First-principles data

Calculations on oxygen adsorbed on Rh(111) strained by -1.3% with PET-MAD (a learned potential) yield an O adsorption energy at 1/4 ML coverage of -2.84 eV, an oxygen adsorption energy for the coverage step from 1/4 to 1/2 ML of -2.33 eV, a differential O adsorption energy from 1/2 to 1 ML of -1.09 eV and a vertical vibrational frequency of oxygen at a coverage of 1/4 monolayer of 526 cm^-1.

With PET-MAD (a learned potential), we obtain for O adsorbed on monolayer Li on Mg(0001) an O adsorption energy at 1/4 ML coverage of -5.69 eV, an oxygen adsorption energy for the coverage step from 1/4 to 1/2 ML of -6.13 eV, a differential O adsorption energy from 1/2 to 1 ML of -6.53 eV and a vertical vibrational frequency of oxygen at a coverage of 1/4 monolayer of 251 cm^-1.

Calculations on an oxygen adlayer on Zn(0001) with the mean of r²SCAN and BEEF-vdW yield an O adsorption energy at 1/4 ML coverage of -1.78 eV, an oxygen adsorption energy for the coverage step from 1/4 to 1/2 ML of -1.34 eV, a differential O adsorption energy from 1/2 to 1 ML of 1.25 eV, a change in surface work function upon adsorption of 1/4 ML of 1.4 eV, a vertical vibrational frequency of oxygen at a coverage of 1/4 monolayer of 416 cm^-1 and an energy of surface–subsurface layer interchange in the presence of chemisorbed O of 0.00 eV per atom.

With PET-MAD (a learned potential), we obtain for oxygen adsorbed on Ni(111) strained by +6% an O adsorption energy at 1/4 ML coverage of -3.83 eV, an oxygen adsorption energy for the coverage step from 1/4 to 1/2 ML of -3.16 eV, a differential O adsorption energy from 1/2 to 1 ML of -1.71 eV and a vertical vibrational frequency of oxygen at a coverage of 1/4 monolayer of 470 cm^-1.

Calculations on O adsorbed on monolayer Be on Co(0001) under -4.5% strain with r²SCAN (VASP) yield an O adsorption energy at 1/4 ML coverage of -4.25 eV, an oxygen adsorption energy for the coverage step from 1/4 to 1/2 ML of -4.63 eV, a differential O adsorption energy from 1/2 to 1 ML of -3.81 eV and a vertical vibrational frequency of oxygen at a coverage of 1/4 monolayer of 428 cm^-1.

Calculations on oxygen adsorbed on Nb(110) strained by +0.8% with BEEF-vdW (VASP) yield an O adsorption energy at 1/4 ML coverage of -4.78 eV and an oxygen adsorption energy for the coverage step from 1/4 to 1/2 ML of -4.53 eV.

With HSE06 (VASP), we obtain for oxygen adsorbed on Pd(111) strained by -4.5% an O adsorption energy at 1/4 ML coverage of -0.557 eV and a change in surface work function upon adsorption of 1/4 ML of 0.59 eV.

Calculations on the O/Al(1 ML)/Zn/Al(111) system subjected to -4.9% strain with PET-MAD (a learned potential) yield an O adsorption energy at 1/4 ML coverage of -5.27 eV, an oxygen adsorption energy for the coverage step from 1/4 to 1/2 ML of -5.43 eV, a differential O adsorption energy from 1/2 to 1 ML of -5.54 eV and a vertical vibrational frequency of oxygen at a coverage of 1/4 monolayer of 448 cm^-1.

With the mean of r²SCAN and BEEF-vdW, we obtain for O* on -3.7%-strained Pt/Pt/Ag(111) (remark: the structure didn't stay intact) an O adsorption energy at 1/4 ML coverage of -1.21 eV, an oxygen adsorption energy for the coverage step from 1/4 to 1/2 ML of -0.71 eV, a change in surface work function upon adsorption of 1/4 ML of 0.18 eV, a vertical vibrational frequency of oxygen at a coverage of 1/4 monolayer of 447 cm^-1 and an energy of surface–subsurface layer interchange in the presence of chemisorbed O of 0.00 eV per atom.

With HSE06 (our DFT code), we obtain for an oxygen adlayer on W(110) an O adsorption energy at 1/4 ML coverage of -4.23 eV, an oxygen adsorption energy for the coverage step from 1/4 to 1/2 ML of -4.13 eV, a differential O adsorption energy from 1/2 to 1 ML of -3.60 eV and a change in surface work function upon adsorption of 1/4 ML of -0.035 eV.

With the mean of r²SCAN and BEEF-vdW, we obtain for the O/Rh(1 ML)/Ir/Rh(111) system subjected to -2% strain an O adsorption energy at 1/4 ML coverage of -1.94 eV, a vertical vibrational frequency of oxygen at a coverage of 1/4 monolayer of 499 cm^-1 and an energy of surface–subsurface layer interchange in the presence of chemisorbed O of 0.21 eV per atom.

With r²SCAN (VASP, four layers), we obtain for O adsorbed on monolayer Ru on Re(0001) under +1.5% strain an O adsorption energy at 1/4 ML coverage of -3.20 eV, a change in surface work function upon adsorption of 1/4 ML of 0.50 eV and a vertical vibrational frequency of oxygen at a coverage of 1/4 monolayer of 473 cm^-1.

Calculations on an oxygen adlayer on Tc(0001) with the mean of r²SCAN and BEEF-vdW yield an O adsorption energy at 1/4 ML coverage of -3.60 eV, an oxygen adsorption energy for the coverage step from 1/4 to 1/2 ML of -3.36 eV, a differential O adsorption energy from 1/2 to 1 ML of -2.78 eV, a change in surface work function upon adsorption of 1/4 ML of 0.33 eV, a vertical vibrational frequency of oxygen at a coverage of 1/4 monolayer of 506 cm^-1 and an energy of surface–subsurface layer interchange in the presence of chemisorbed O of 0.00 eV per atom.

With the mean of r²SCAN and BEEF-vdW, we obtain for oxygen adsorbed on Be(0001) strained by -4.9% (remark: the structure didn't stay intact) an O adsorption energy at 1/4 ML coverage of -3.51 eV, an oxygen adsorption energy for the coverage step from 1/4 to 1/2 ML of -2.71 eV, a differential O adsorption energy from 1/2 to 1 ML of 0.495 eV, a change in surface work function upon adsorption of 1/4 ML of 0.41 eV, a vertical vibrational frequency of oxygen at a coverage of 1/4 monolayer of 553 cm^-1 and an energy of surface–subsurface layer interchange in the presence of chemisorbed O of 0.00 eV per atom.

Calculations on oxygen adsorbed on Al(111) strained by -4.9% with HSE06 (our DFT code, free layers: 2, k points: 12, layers: 4, vacuum ang: 17) yield an O adsorption energy at 1/4 ML coverage of -4.30 eV, an oxygen adsorption energy for the coverage step from 1/4 to 1/2 ML of -4.27 eV, a differential O adsorption energy from 1/2 to 1 ML of -4.53 eV and a change in surface work function upon adsorption of 1/4 ML of 0.02 eV.